Simulation summary

- clean (0001) facet of Co, reaction C4H9S* → C4H9* + S* at a full inhibitor layer of butanethiol (bound by BuSH → C4H9S* + ½ H2; 6.1 per nm²), 1.47 nm² cell: transition-state theory on optB88-vdW//r2SCAN+rVV10 (remark: r2SCAN+rVV10 missed its lab check on layers' densities and losses; other bonds change too; the products may lie far above their lowest places) log k_b (base 10, backward reaction, s⁻¹) at 250 °C 12.8
- anatase TiO2(001) ALD starting surface with 4.7 terminal hydroxyls (OH) per nm², reaction O-H* + TiCl4 → O-TiCl3* + HCl (first ligand exchange), 1.28 nm² cell: transition-state theory on rev-vdW-DF2//r2SCAN+rVV10 (remark: r2SCAN+rVV10 missed its lab check on barriers; a more strongly bound state lies off this path; other bonds change too; the products lie above the transition state) log10[k(100 °C)/s⁻¹], starting from the adsorbed state 11.2, log10[k(200 °C)/s⁻¹], starting from the adsorbed state 11.5, log10[k(300 °C)/s⁻¹], starting from the adsorbed state 11.7, log10[k(400 °C)/s⁻¹], starting from the adsorbed state 11.9
- CCHCHCHO adsorbed on Mo(321): rev-vdW-DF2 net Bader charge of the adsorbate -2.07 e, ΔΦ_ads at an area of 1.11 nm² per adsorbate -0.29 eV, maximum harmonic vibrational wavenumber of the adsorbate 3049 cm⁻¹
- InGaZnO4 [P2/m], vacancy of Zn next to a vacancy of Zn, Ga and Zn ordered in rows, charge -1, spin 1/2, about C1 symmetry, nucleus: In with 6 O at 2.07 to 2.30 Å, 3.9 Å from the atom with the most spin: PBEsol on HSE06 geometries (remark: the isotropic part lacks core polarization) ¹¹⁵In isotropic hyperfine constant -7.72 MHz, ¹¹⁵In anisotropic HF coupling A_aniso (A∥ = A_iso + 2A_aniso) 0.22 MHz
- non-crystalline SiCN hydrogenated to 21 at.% H (cell formula Si46N32C26H28), reaction Si-C + NH3 → Si-NH2 + H-C of one molecule with one Si-C bond, at one 1.91 Å bond picked for a low product, with the attacked Si bonded to 2 N and 2 C, and the leaving C to 1 H and 3 Si at angles of 84°, 114° and 122° to the bond: rev-vdW-DF2 on r2SCAN+rVV10 geometries (remark: the same calculation in r2SCAN+rVV10 missed its lab check on reaction energies; the glass is a bond-switching model; this glass's gap and easiest reactions may be those of defects) reaction energy relative to the gas-phase molecule and the pristine glass (negative = exothermic) -0.93 eV
- Co + La system (two neutral atoms in free space), lowest electronic state found, head-on collision, by centre-of-mass energy: scalar-relativistic r2SCAN (remark: not checked against measurements; r2SCAN's free Co atom has a configuration that isn't the lowest in CCSD(T); r2SCAN's free La atom has a configuration that isn't the lowest in CCSD(T)) apsis of the collision at 1 eV 1.588 Å, apsis of the collision at 3 eV 1.539 Å, apsis of the collision at 10 eV 1.428 Å, apsis of the collision at 30 eV 1.267 Å, apsis of the collision at 100 eV 1.052 Å
- surface reaction CH3CHCH2N(CH3)CH3_ads → CH3CCH2N(CH3)CH3_ads + H_ads on NiSi(111), Ni/Si termination: r2SCAN+rVV10//rev-vdW-DF2 (remark: the same calculation in rev-vdW-DF2 missed its lab check) barrier height from the adsorbed reactant to the transition state 1.17 eV
- gaseous Mo2Cl10 in the saturated vapor over solid Mo2Cl10, molecular crystal, space group Pnma, 4 formula units per primitive cell: r2SCAN-D4//rev-vdW-DF2 (remark: the same calculation in rev-vdW-DF2 missed its lab check on differences between like compounds; melting and decomposition are ignored; the crystal's vibrations may need more k-points; the crystal's electronic state is unsure) mole fraction at the temperature giving a vapor pressure of 1 Torr 0.00012